Relaxed structures from a DFT study of an adlayer of atomic Si on Al/Cu-terminated η2-CuAl(001) (axes b < c < a)

They can include metastable forms and reference structures, such as a clean host or a free molecule. Learned potentials proposed many of the starting structures, and made any amorphous part.

A slab (Al60Cu55Si), relaxed in rev-vdW-DF2 with the first 80 atoms held:
116
Lattice="11.861 0 0 -5.7262 10.3872 0 0 0 27.5" pbc="T T F"
Al 3.222 1.439 6
Cu 5.719 1.651 6.026
Al -0.295 3.516 6
Cu 2.202 3.728 6.026
Al 8.048 5.594 6
Cu -1.315 5.806 6.026
Al 4.531 7.671 6
Cu 7.028 7.883 6.026
Al 1.013 9.749 6
Cu 3.511 9.961 6.026
Al 8.217 1.863 6.053
Al 4.699 3.94 6.053
Al 1.182 6.018 6.053
Al -2.335 8.095 6.053
Al 6.008 10.173 6.053
Cu 1.074 1.818 7.314
Cu 9.417 3.895 7.314
Cu 5.9 5.973 7.314
Cu 2.382 8.05 7.314
Cu -1.135 10.128 7.314
Cu 10.333 1.429 7.399
Cu 6.815 3.507 7.399
Cu 3.298 5.584 7.399
Cu -0.219 7.662 7.399
Cu -3.737 9.739 7.399
Al 5.745 1.694 8.638
Al 2.228 3.772 8.638
Al -1.29 5.849 8.638
Al 7.054 7.926 8.638
Al 3.536 10.004 8.638
Al 2.954 0.985 8.86
Al -0.563 3.063 8.86
Al 7.78 5.14 8.86
Al 4.263 7.217 8.86
Al 0.745 9.295 8.86
Al 0.163 0.276 9.083
Al 8.507 2.353 9.083
Al 4.989 4.431 9.083
Al 1.472 6.508 9.083
Al -2.046 8.586 9.083
Cu 7.436 0.541 10.321
Cu 3.919 2.618 10.321
Cu 0.401 4.696 10.321
Cu -3.116 6.773 10.321
Cu 5.227 8.851 10.321
Cu 4.834 0.152 10.406
Cu 1.317 2.229 10.406
Cu -2.201 4.307 10.406
Cu 6.143 6.384 10.406
Cu 2.625 8.462 10.406
Al 9.552 0.107 11.668
Cu 0.189 0.319 11.694
Al 2.686 0.531 11.72
Al 6.035 2.185 11.668
Cu 8.532 2.397 11.694
Al -0.832 2.608 11.72
Al 2.517 4.262 11.668
Cu 5.015 4.474 11.694
Al 7.512 4.686 11.72
Al -1 6.34 11.668
Cu 1.497 6.551 11.694
Al 3.995 6.763 11.72
Al -4.518 8.417 11.668
Cu -2.02 8.629 11.694
Al 0.477 8.841 11.72
Cu 7.404 0.486 12.982
Cu 3.886 2.564 12.982
Cu 0.369 4.641 12.982
Cu -3.148 6.718 12.982
Cu 5.195 8.796 12.982
Cu 4.802 0.097 13.067
Cu 1.284 2.175 13.067
Cu -2.233 4.252 13.067
Cu 6.111 6.33 13.067
Cu 2.593 8.407 13.067
Al 0.214 0.362 14.305
Al 8.557 2.44 14.305
Al 5.04 4.517 14.305
Al 1.523 6.595 14.305
Al -1.995 8.672 14.305
Al 5.794 1.761 14.519
Al -1.256 5.925 14.519
Al 7.101 7.993 14.524
Al 3.571 10.078 14.523
Al 2.233 3.781 14.579
Al 3.004 0.997 14.737
Al -0.577 3.112 14.737
Al 7.803 5.188 14.753
Al 4.299 7.279 14.774
Al 0.776 9.339 14.753
Cu 3.22 5.452 15.956
Cu 10.257 1.279 16.077
Cu 4.155 3.029 16.092
Cu 6.707 3.373 16.091
Cu 0.646 5.101 16.091
Cu -0.285 7.502 16.092
Cu -3.832 9.6 16.077
Cu 7.687 0.973 16.163
Cu -2.859 7.201 16.163
Cu 5.472 9.265 16.192
Al 0.603 1.021 17.138
Al 8.934 3.067 17.109
Al -1.628 9.305 17.109
Cu 3.04 1.16 17.239
Cu -0.452 3.223 17.239
Al 5.51 1.324 17.31
Cu 7.86 5.281 17.259
Al -1.501 5.465 17.31
Cu 4.331 7.333 17.307
Al 6.803 7.484 17.281
Cu 0.83 9.433 17.259
Al 3.27 9.572 17.281
Al 5.366 5.02 17.399
Al 1.806 7.123 17.398
Al 2.071 3.507 17.53
Si 3.229 5.469 18.632

A slab (Al60Cu55Si), relaxed in rev-vdW-DF2 with the first 80 atoms held:
116
Lattice="11.861 0 0 -5.7262 10.3872 0 0 0 27.5" pbc="T T F"
Al 3.222 1.439 6
Cu 5.719 1.651 6.026
Al -0.295 3.516 6
Cu 2.202 3.728 6.026
Al 8.048 5.594 6
Cu -1.315 5.806 6.026
Al 4.531 7.671 6
Cu 7.028 7.883 6.026
Al 1.013 9.749 6
Cu 3.511 9.961 6.026
Al 8.217 1.863 6.053
Al 4.699 3.94 6.053
Al 1.182 6.018 6.053
Al -2.335 8.095 6.053
Al 6.008 10.173 6.053
Cu 1.074 1.818 7.314
Cu 9.417 3.895 7.314
Cu 5.9 5.973 7.314
Cu 2.382 8.05 7.314
Cu -1.135 10.128 7.314
Cu 10.333 1.429 7.399
Cu 6.815 3.507 7.399
Cu 3.298 5.584 7.399
Cu -0.219 7.662 7.399
Cu -3.737 9.739 7.399
Al 5.745 1.694 8.638
Al 2.228 3.772 8.638
Al -1.29 5.849 8.638
Al 7.054 7.926 8.638
Al 3.536 10.004 8.638
Al 2.954 0.985 8.86
Al -0.563 3.063 8.86
Al 7.78 5.14 8.86
Al 4.263 7.217 8.86
Al 0.745 9.295 8.86
Al 0.163 0.276 9.083
Al 8.507 2.353 9.083
Al 4.989 4.431 9.083
Al 1.472 6.508 9.083
Al -2.046 8.586 9.083
Cu 7.436 0.541 10.321
Cu 3.919 2.618 10.321
Cu 0.401 4.696 10.321
Cu -3.116 6.773 10.321
Cu 5.227 8.851 10.321
Cu 4.834 0.152 10.406
Cu 1.317 2.229 10.406
Cu -2.201 4.307 10.406
Cu 6.143 6.384 10.406
Cu 2.625 8.462 10.406
Al 9.552 0.107 11.668
Cu 0.189 0.319 11.694
Al 2.686 0.531 11.72
Al 6.035 2.185 11.668
Cu 8.532 2.397 11.694
Al -0.832 2.608 11.72
Al 2.517 4.262 11.668
Cu 5.015 4.474 11.694
Al 7.512 4.686 11.72
Al -1 6.34 11.668
Cu 1.497 6.551 11.694
Al 3.995 6.763 11.72
Al -4.518 8.417 11.668
Cu -2.02 8.629 11.694
Al 0.477 8.841 11.72
Cu 7.404 0.486 12.982
Cu 3.886 2.564 12.982
Cu 0.369 4.641 12.982
Cu -3.148 6.718 12.982
Cu 5.195 8.796 12.982
Cu 4.802 0.097 13.067
Cu 1.284 2.175 13.067
Cu -2.233 4.252 13.067
Cu 6.111 6.33 13.067
Cu 2.593 8.407 13.067
Al 0.214 0.362 14.305
Al 8.557 2.44 14.305
Al 5.04 4.517 14.305
Al 1.523 6.595 14.305
Al -1.995 8.672 14.305
Al 5.772 1.781 14.515
Al 2.273 3.824 14.521
Al -1.266 5.915 14.521
Al 7.117 7.992 14.515
Al 3.558 10.041 14.558
Al 2.983 1.027 14.751
Al -0.532 3.115 14.758
Al 7.802 5.186 14.751
Al 4.313 7.276 14.814
Al 0.772 9.367 14.814
Cu 3.207 5.441 16.034
Cu -0.301 7.512 16.034
Cu 7.678 0.966 16.113
Cu 10.258 1.302 16.066
Cu 6.721 3.37 16.083
Cu 0.633 5.088 16.136
Cu 5.483 9.267 16.112
Cu -3.811 9.59 16.083
Cu 4.181 3.049 16.186
Cu -2.865 7.21 16.186
Al 0.594 0.977 17.127
Al 8.912 3.069 17.127
Al 5.368 5.176 17.134
Al -1.576 9.278 17.134
Cu 3.07 1.119 17.255
Al 5.553 1.272 17.316
Cu -0.477 3.208 17.277
Al 2.007 3.381 17.306
Cu 7.842 5.306 17.255
Al -1.525 5.468 17.306
Al 1.746 6.972 17.329
Al 6.777 7.555 17.316
Cu 4.248 7.422 17.382
Cu 0.932 9.381 17.382
Al 3.446 9.851 17.419
Si 2.576 8.376 19.104

A slab (Al60Cu55Si3), relaxed in rev-vdW-DF2 with the first 80 atoms held:
118
Lattice="11.861 0 0 -5.7262 10.3872 0 0 0 27.5" pbc="T T F"
Al 3.222 1.439 6
Cu 5.719 1.651 6.026
Al -0.295 3.516 6
Cu 2.202 3.728 6.026
Al 8.048 5.594 6
Cu -1.315 5.806 6.026
Al 4.531 7.671 6
Cu 7.028 7.883 6.026
Al 1.013 9.749 6
Cu 3.511 9.961 6.026
Al 8.217 1.863 6.053
Al 4.699 3.94 6.053
Al 1.182 6.018 6.053
Al -2.335 8.095 6.053
Al 6.008 10.173 6.053
Cu 1.074 1.818 7.314
Cu 9.417 3.895 7.314
Cu 5.9 5.973 7.314
Cu 2.382 8.05 7.314
Cu -1.135 10.128 7.314
Cu 10.333 1.429 7.399
Cu 6.815 3.507 7.399
Cu 3.298 5.584 7.399
Cu -0.219 7.662 7.399
Cu -3.737 9.739 7.399
Al 5.745 1.694 8.638
Al 2.228 3.772 8.638
Al -1.29 5.849 8.638
Al 7.054 7.926 8.638
Al 3.536 10.004 8.638
Al 2.954 0.985 8.86
Al -0.563 3.063 8.86
Al 7.78 5.14 8.86
Al 4.263 7.217 8.86
Al 0.745 9.295 8.86
Al 0.163 0.276 9.083
Al 8.507 2.353 9.083
Al 4.989 4.431 9.083
Al 1.472 6.508 9.083
Al -2.046 8.586 9.083
Cu 7.436 0.541 10.321
Cu 3.919 2.618 10.321
Cu 0.401 4.696 10.321
Cu -3.116 6.773 10.321
Cu 5.227 8.851 10.321
Cu 4.834 0.152 10.406
Cu 1.317 2.229 10.406
Cu -2.201 4.307 10.406
Cu 6.143 6.384 10.406
Cu 2.625 8.462 10.406
Al 9.552 0.107 11.668
Cu 0.189 0.319 11.694
Al 2.686 0.531 11.72
Al 6.035 2.185 11.668
Cu 8.532 2.397 11.694
Al -0.832 2.608 11.72
Al 2.517 4.262 11.668
Cu 5.015 4.474 11.694
Al 7.512 4.686 11.72
Al -1 6.34 11.668
Cu 1.497 6.551 11.694
Al 3.995 6.763 11.72
Al -4.518 8.417 11.668
Cu -2.02 8.629 11.694
Al 0.477 8.841 11.72
Cu 7.404 0.486 12.982
Cu 3.886 2.564 12.982
Cu 0.369 4.641 12.982
Cu -3.148 6.718 12.982
Cu 5.195 8.796 12.982
Cu 4.802 0.097 13.067
Cu 1.284 2.175 13.067
Cu -2.233 4.252 13.067
Cu 6.111 6.33 13.067
Cu 2.593 8.407 13.067
Al 0.214 0.362 14.305
Al 8.557 2.44 14.305
Al 5.04 4.517 14.305
Al 1.523 6.595 14.305
Al -1.995 8.672 14.305
Al -1.235 5.927 14.5
Al 3.578 10.09 14.5
Al 5.772 1.707 14.556
Al 2.225 3.802 14.556
Al 7.057 7.932 14.577
Al 2.966 1.005 14.737
Al -0.573 3.103 14.725
Al 0.785 9.306 14.725
Al 7.834 5.16 14.756
Al 4.254 7.274 14.756
Cu 6.69 3.384 15.982
Cu 3.251 5.415 15.982
Cu -3.824 9.591 15.962
Cu 7.674 0.96 16.099
Cu 10.255 1.262 16.102
Cu 4.123 2.964 16.053
Cu 0.653 5.106 16.099
Cu -2.895 7.148 16.114
Cu -0.329 7.513 16.102
Cu 5.449 9.225 16.114
Cu -0.439 3.192 17.218
Cu 0.799 9.466 17.218
Cu 3.029 1.112 17.27
Al 8.934 2.966 17.33
Cu 7.821 5.276 17.303
Al -1.521 5.42 17.279
Al 1.801 7.178 17.329
Cu 4.362 7.318 17.303
Al 3.272 9.594 17.279
Al 0.515 0.921 17.387
Al -1.651 9.206 17.387
Al 5.555 1.391 17.504
Al 2.054 3.459 17.504
Al 6.875 7.625 17.54
Al 5.351 5.044 17.583
Si 6.833 3.312 18.602
Si 3.12 5.505 18.602
Si -3.801 9.629 18.595

A slab (Al60Cu55Si3), relaxed in rev-vdW-DF2 with the first 80 atoms held:
118
Lattice="11.861 0 0 -5.7262 10.3872 0 0 0 27.5" pbc="T T F"
Al 3.222 1.439 6
Cu 5.719 1.651 6.026
Al -0.295 3.516 6
Cu 2.202 3.728 6.026
Al 8.048 5.594 6
Cu -1.315 5.806 6.026
Al 4.531 7.671 6
Cu 7.028 7.883 6.026
Al 1.013 9.749 6
Cu 3.511 9.961 6.026
Al 8.217 1.863 6.053
Al 4.699 3.94 6.053
Al 1.182 6.018 6.053
Al -2.335 8.095 6.053
Al 6.008 10.173 6.053
Cu 1.074 1.818 7.314
Cu 9.417 3.895 7.314
Cu 5.9 5.973 7.314
Cu 2.382 8.05 7.314
Cu -1.135 10.128 7.314
Cu 10.333 1.429 7.399
Cu 6.815 3.507 7.399
Cu 3.298 5.584 7.399
Cu -0.219 7.662 7.399
Cu -3.737 9.739 7.399
Al 5.745 1.694 8.638
Al 2.228 3.772 8.638
Al -1.29 5.849 8.638
Al 7.054 7.926 8.638
Al 3.536 10.004 8.638
Al 2.954 0.985 8.86
Al -0.563 3.063 8.86
Al 7.78 5.14 8.86
Al 4.263 7.217 8.86
Al 0.745 9.295 8.86
Al 0.163 0.276 9.083
Al 8.507 2.353 9.083
Al 4.989 4.431 9.083
Al 1.472 6.508 9.083
Al -2.046 8.586 9.083
Cu 7.436 0.541 10.321
Cu 3.919 2.618 10.321
Cu 0.401 4.696 10.321
Cu -3.116 6.773 10.321
Cu 5.227 8.851 10.321
Cu 4.834 0.152 10.406
Cu 1.317 2.229 10.406
Cu -2.201 4.307 10.406
Cu 6.143 6.384 10.406
Cu 2.625 8.462 10.406
Al 9.552 0.107 11.668
Cu 0.189 0.319 11.694
Al 2.686 0.531 11.72
Al 6.035 2.185 11.668
Cu 8.532 2.397 11.694
Al -0.832 2.608 11.72
Al 2.517 4.262 11.668
Cu 5.015 4.474 11.694
Al 7.512 4.686 11.72
Al -1 6.34 11.668
Cu 1.497 6.551 11.694
Al 3.995 6.763 11.72
Al -4.518 8.417 11.668
Cu -2.02 8.629 11.694
Al 0.477 8.841 11.72
Cu 7.404 0.486 12.982
Cu 3.886 2.564 12.982
Cu 0.369 4.641 12.982
Cu -3.148 6.718 12.982
Cu 5.195 8.796 12.982
Cu 4.802 0.097 13.067
Cu 1.284 2.175 13.067
Cu -2.233 4.252 13.067
Cu 6.111 6.33 13.067
Cu 2.593 8.407 13.067
Al 0.214 0.362 14.305
Al 8.557 2.44 14.305
Al 5.04 4.517 14.305
Al 1.523 6.595 14.305
Al -1.995 8.672 14.305
Al 2.243 3.799 14.544
Al 7.096 8.016 14.502
Al 3.595 10.084 14.502
Al 5.758 1.714 14.556
Al -1.278 5.87 14.556
Al 2.954 0.995 14.713
Al -0.555 3.068 14.713
Al 7.783 5.198 14.756
Al 4.299 7.28 14.775
Al 0.795 9.326 14.756
Cu 4.14 3.013 16.043
Cu 6.718 3.371 15.976
Cu 0.64 5.08 16.043
Cu 3.213 5.441 15.996
Cu -0.291 7.511 15.976
Cu 7.644 0.937 16.134
Cu 10.225 1.281 16.089
Cu -2.87 7.147 16.134
Cu -3.814 9.573 16.089
Cu 5.465 9.252 16.186
Al 0.605 1.024 17.1
Cu 3.053 1.157 17.214
Cu -0.46 3.232 17.214
Cu 7.872 5.245 17.306
Al 6.807 7.48 17.278
Cu 0.793 9.426 17.306
Al 3.264 9.572 17.278
Al 8.962 2.979 17.368
Cu 4.321 7.315 17.351
Al -1.717 9.286 17.368
Al 5.528 1.417 17.513
Al 2.062 3.491 17.497
Al 5.376 5.012 17.486
Al -1.428 5.525 17.513
Al 1.794 7.128 17.486
Si 6.839 3.314 18.607
Si 3.219 5.449 18.645
Si -0.399 7.589 18.607

A slab (Al60Cu55Si3), relaxed in rev-vdW-DF2 with the first 80 atoms held:
118
Lattice="11.861 0 0 -5.7262 10.3872 0 0 0 27.5" pbc="T T F"
Al 3.222 1.439 6
Cu 5.719 1.651 6.026
Al -0.295 3.516 6
Cu 2.202 3.728 6.026
Al 8.048 5.594 6
Cu -1.315 5.806 6.026
Al 4.531 7.671 6
Cu 7.028 7.883 6.026
Al 1.013 9.749 6
Cu 3.511 9.961 6.026
Al 8.217 1.863 6.053
Al 4.699 3.94 6.053
Al 1.182 6.018 6.053
Al -2.335 8.095 6.053
Al 6.008 10.173 6.053
Cu 1.074 1.818 7.314
Cu 9.417 3.895 7.314
Cu 5.9 5.973 7.314
Cu 2.382 8.05 7.314
Cu -1.135 10.128 7.314
Cu 10.333 1.429 7.399
Cu 6.815 3.507 7.399
Cu 3.298 5.584 7.399
Cu -0.219 7.662 7.399
Cu -3.737 9.739 7.399
Al 5.745 1.694 8.638
Al 2.228 3.772 8.638
Al -1.29 5.849 8.638
Al 7.054 7.926 8.638
Al 3.536 10.004 8.638
Al 2.954 0.985 8.86
Al -0.563 3.063 8.86
Al 7.78 5.14 8.86
Al 4.263 7.217 8.86
Al 0.745 9.295 8.86
Al 0.163 0.276 9.083
Al 8.507 2.353 9.083
Al 4.989 4.431 9.083
Al 1.472 6.508 9.083
Al -2.046 8.586 9.083
Cu 7.436 0.541 10.321
Cu 3.919 2.618 10.321
Cu 0.401 4.696 10.321
Cu -3.116 6.773 10.321
Cu 5.227 8.851 10.321
Cu 4.834 0.152 10.406
Cu 1.317 2.229 10.406
Cu -2.201 4.307 10.406
Cu 6.143 6.384 10.406
Cu 2.625 8.462 10.406
Al 9.552 0.107 11.668
Cu 0.189 0.319 11.694
Al 2.686 0.531 11.72
Al 6.035 2.185 11.668
Cu 8.532 2.397 11.694
Al -0.832 2.608 11.72
Al 2.517 4.262 11.668
Cu 5.015 4.474 11.694
Al 7.512 4.686 11.72
Al -1 6.34 11.668
Cu 1.497 6.551 11.694
Al 3.995 6.763 11.72
Al -4.518 8.417 11.668
Cu -2.02 8.629 11.694
Al 0.477 8.841 11.72
Cu 7.404 0.486 12.982
Cu 3.886 2.564 12.982
Cu 0.369 4.641 12.982
Cu -3.148 6.718 12.982
Cu 5.195 8.796 12.982
Cu 4.802 0.097 13.067
Cu 1.284 2.175 13.067
Cu -2.233 4.252 13.067
Cu 6.111 6.33 13.067
Cu 2.593 8.407 13.067
Al 0.214 0.362 14.305
Al 8.557 2.44 14.305
Al 5.04 4.517 14.305
Al 1.523 6.595 14.305
Al -1.995 8.672 14.305
Al 5.803 1.774 14.505
Al 2.274 3.815 14.527
Al 3.577 10.086 14.526
Al -1.272 5.867 14.552
Al 7.047 7.954 14.56
Al 7.776 5.143 14.708
Al 4.257 7.275 14.717
Al 3.013 1.028 14.766
Al -0.533 3.083 14.756
Al 0.778 9.356 14.778
Cu 0.639 5.097 16.044
Cu 3.243 5.433 16.02
Cu -2.911 7.157 16.026
Cu -0.324 7.525 16.005
Cu -3.822 9.603 15.961
Cu 10.259 1.291 16.111
Cu 6.726 3.346 16.08
Cu 5.474 9.266 16.113
Cu 7.69 0.925 16.199
Cu 4.173 3.019 16.213
Al 8.924 3.093 17.143
Al 5.477 1.182 17.25
Al 5.416 5.148 17.153
Cu 7.848 5.309 17.219
Cu 4.386 7.353 17.218
Cu 3.014 1.09 17.323
Cu -0.481 3.269 17.316
Al 3.314 9.554 17.307
Al 0.496 0.961 17.383
Al 2.039 3.385 17.384
Al 1.935 7.037 17.358
Al -1.729 9.15 17.433
Cu 0.82 9.338 17.353
Al -1.593 5.579 17.488
Al 6.907 7.648 17.512
Si -3.877 9.658 18.627
Si 0.618 5.077 18.711
Si -0.181 7.48 18.684

A slab (Al60Cu55Si5), relaxed in rev-vdW-DF2 with the first 80 atoms held:
120
Lattice="11.861 0 0 -5.7262 10.3872 0 0 0 27.5" pbc="T T F"
Al 3.222 1.439 6
Cu 5.719 1.651 6.026
Al -0.295 3.516 6
Cu 2.202 3.728 6.026
Al 8.048 5.594 6
Cu -1.315 5.806 6.026
Al 4.531 7.671 6
Cu 7.028 7.883 6.026
Al 1.013 9.749 6
Cu 3.511 9.961 6.026
Al 8.217 1.863 6.053
Al 4.699 3.94 6.053
Al 1.182 6.018 6.053
Al -2.335 8.095 6.053
Al 6.008 10.173 6.053
Cu 1.074 1.818 7.314
Cu 9.417 3.895 7.314
Cu 5.9 5.973 7.314
Cu 2.382 8.05 7.314
Cu -1.135 10.128 7.314
Cu 10.333 1.429 7.399
Cu 6.815 3.507 7.399
Cu 3.298 5.584 7.399
Cu -0.219 7.662 7.399
Cu -3.737 9.739 7.399
Al 5.745 1.694 8.638
Al 2.228 3.772 8.638
Al -1.29 5.849 8.638
Al 7.054 7.926 8.638
Al 3.536 10.004 8.638
Al 2.954 0.985 8.86
Al -0.563 3.063 8.86
Al 7.78 5.14 8.86
Al 4.263 7.217 8.86
Al 0.745 9.295 8.86
Al 0.163 0.276 9.083
Al 8.507 2.353 9.083
Al 4.989 4.431 9.083
Al 1.472 6.508 9.083
Al -2.046 8.586 9.083
Cu 7.436 0.541 10.321
Cu 3.919 2.618 10.321
Cu 0.401 4.696 10.321
Cu -3.116 6.773 10.321
Cu 5.227 8.851 10.321
Cu 4.834 0.152 10.406
Cu 1.317 2.229 10.406
Cu -2.201 4.307 10.406
Cu 6.143 6.384 10.406
Cu 2.625 8.462 10.406
Al 9.552 0.107 11.668
Cu 0.189 0.319 11.694
Al 2.686 0.531 11.72
Al 6.035 2.185 11.668
Cu 8.532 2.397 11.694
Al -0.832 2.608 11.72
Al 2.517 4.262 11.668
Cu 5.015 4.474 11.694
Al 7.512 4.686 11.72
Al -1 6.34 11.668
Cu 1.497 6.551 11.694
Al 3.995 6.763 11.72
Al -4.518 8.417 11.668
Cu -2.02 8.629 11.694
Al 0.477 8.841 11.72
Cu 7.404 0.486 12.982
Cu 3.886 2.564 12.982
Cu 0.369 4.641 12.982
Cu -3.148 6.718 12.982
Cu 5.195 8.796 12.982
Cu 4.802 0.097 13.067
Cu 1.284 2.175 13.067
Cu -2.233 4.252 13.067
Cu 6.111 6.33 13.067
Cu 2.593 8.407 13.067
Al 0.214 0.362 14.305
Al 8.557 2.44 14.305
Al 5.04 4.517 14.305
Al 1.523 6.595 14.305
Al -1.995 8.672 14.305
Al 5.768 1.732 14.532
Al 2.25 3.81 14.532
Al -1.267 5.887 14.532
Al 7.076 7.965 14.532
Al 3.559 10.042 14.532
Al 2.972 1.015 14.737
Al -0.546 3.093 14.737
Al 7.798 5.17 14.737
Al 4.28 7.247 14.737
Al 0.763 9.325 14.737
Cu 10.247 1.284 15.996
Cu 6.73 3.361 15.996
Cu 3.212 5.439 15.996
Cu -0.305 7.516 15.996
Cu -3.823 9.594 15.996
Cu 7.654 0.909 16.076
Cu 4.136 2.987 16.076
Cu 0.619 5.064 16.076
Cu -2.899 7.142 16.076
Cu 5.445 9.219 16.075
Cu 3.041 1.132 17.303
Cu -0.476 3.209 17.303
Cu 7.867 5.287 17.302
Cu 4.35 7.364 17.303
Cu 0.832 9.442 17.302
Al 0.566 0.959 17.42
Al 8.91 3.037 17.42
Al 5.393 5.114 17.42
Al 1.875 7.191 17.42
Al -1.642 9.269 17.419
Al 5.57 1.398 17.504
Al 2.053 3.475 17.504
Al -1.465 5.553 17.504
Al 6.879 7.63 17.504
Al 3.361 9.708 17.504
Si 10.268 1.319 18.611
Si 6.75 3.396 18.611
Si 3.233 5.473 18.611
Si -0.284 7.551 18.611
Si -3.802 9.628 18.611

A slab (Al60Cu55Si5), relaxed in rev-vdW-DF2 with the first 80 atoms held:
120
Lattice="11.861 0 0 -5.7262 10.3872 0 0 0 27.5" pbc="T T F"
Al 3.222 1.439 6
Cu 5.719 1.651 6.026
Al -0.295 3.516 6
Cu 2.202 3.728 6.026
Al 8.048 5.594 6
Cu -1.315 5.806 6.026
Al 4.531 7.671 6
Cu 7.028 7.883 6.026
Al 1.013 9.749 6
Cu 3.511 9.961 6.026
Al 8.217 1.863 6.053
Al 4.699 3.94 6.053
Al 1.182 6.018 6.053
Al -2.335 8.095 6.053
Al 6.008 10.173 6.053
Cu 1.074 1.818 7.314
Cu 9.417 3.895 7.314
Cu 5.9 5.973 7.314
Cu 2.382 8.05 7.314
Cu -1.135 10.128 7.314
Cu 10.333 1.429 7.399
Cu 6.815 3.507 7.399
Cu 3.298 5.584 7.399
Cu -0.219 7.662 7.399
Cu -3.737 9.739 7.399
Al 5.745 1.694 8.638
Al 2.228 3.772 8.638
Al -1.29 5.849 8.638
Al 7.054 7.926 8.638
Al 3.536 10.004 8.638
Al 2.954 0.985 8.86
Al -0.563 3.063 8.86
Al 7.78 5.14 8.86
Al 4.263 7.217 8.86
Al 0.745 9.295 8.86
Al 0.163 0.276 9.083
Al 8.507 2.353 9.083
Al 4.989 4.431 9.083
Al 1.472 6.508 9.083
Al -2.046 8.586 9.083
Cu 7.436 0.541 10.321
Cu 3.919 2.618 10.321
Cu 0.401 4.696 10.321
Cu -3.116 6.773 10.321
Cu 5.227 8.851 10.321
Cu 4.834 0.152 10.406
Cu 1.317 2.229 10.406
Cu -2.201 4.307 10.406
Cu 6.143 6.384 10.406
Cu 2.625 8.462 10.406
Al 9.552 0.107 11.668
Cu 0.189 0.319 11.694
Al 2.686 0.531 11.72
Al 6.035 2.185 11.668
Cu 8.532 2.397 11.694
Al -0.832 2.608 11.72
Al 2.517 4.262 11.668
Cu 5.015 4.474 11.694
Al 7.512 4.686 11.72
Al -1 6.34 11.668
Cu 1.497 6.551 11.694
Al 3.995 6.763 11.72
Al -4.518 8.417 11.668
Cu -2.02 8.629 11.694
Al 0.477 8.841 11.72
Cu 7.404 0.486 12.982
Cu 3.886 2.564 12.982
Cu 0.369 4.641 12.982
Cu -3.148 6.718 12.982
Cu 5.195 8.796 12.982
Cu 4.802 0.097 13.067
Cu 1.284 2.175 13.067
Cu -2.233 4.252 13.067
Cu 6.111 6.33 13.067
Cu 2.593 8.407 13.067
Al 0.214 0.362 14.305
Al 8.557 2.44 14.305
Al 5.04 4.517 14.305
Al 1.523 6.595 14.305
Al -1.995 8.672 14.305
Al 5.775 1.714 14.541
Al 2.244 3.811 14.533
Al -1.26 5.918 14.512
Al 7.077 7.96 14.539
Al 3.549 10.036 14.55
Al 2.975 0.997 14.729
Al 4.264 7.245 14.737
Al 0.764 9.308 14.69
Al -0.548 3.114 14.765
Al 7.803 5.189 14.752
Cu 10.271 1.29 16.017
Cu 6.747 3.352 15.983
Cu 3.225 5.417 16.012
Cu -0.334 7.535 16.035
Cu -3.855 9.606 15.982
Cu 7.688 0.935 16.056
Cu 4.163 2.954 16.073
Cu 0.624 5.064 16.075
Cu 5.411 9.21 16.065
Cu -2.906 7.194 16.176
Cu 0.854 9.465 17.184
Cu 3.051 1.077 17.289
Cu 7.839 5.271 17.314
Al 1.744 7.197 17.329
Cu 4.27 7.349 17.305
Cu -0.431 3.182 17.4
Al 5.354 5.096 17.371
Al -1.55 5.501 17.379
Al -1.571 9.204 17.385
Al 0.574 0.858 17.505
Al 5.601 1.363 17.501
Al 8.891 3.006 17.455
Al 2.111 3.345 17.465
Al 6.792 7.612 17.501
Al 3.332 9.708 17.503
Si 10.254 1.284 18.644
Si 6.69 3.399 18.608
Si -3.708 9.491 18.589
Si 0.645 5.113 18.71
Si 3.126 5.522 18.65
